DFT results

PBEsol on r²SCAN+rVV10 geometries predicts that a free-standing Hf0.5Zr0.5O2 slab (parent phase: polar orthorhombic Pca21, orientation: (001), cation layers: 4) (polar axis c, Hf and Zr in alternate planes, with 2 × (O replaced by 2 F) on each face per 26 Å² cell, faces named by its polarization as cut) (remark: not checked against measurements; the film left that phase as it relaxed, and what it became depends on the search) has a surface excess energy per unit area, averaged over the top and bottom surfaces and referenced to the crystal and free HF and H2O at 0 K of -1.369 J/m², an excess energy over the bulk monoclinic (P21/c) polymorph and free HF and H2O molecules at 0 K of -509.0 meV per cation and a vacuum level offset ΔE_vac (positive polar face minus negative polar face) of 0.00 eV.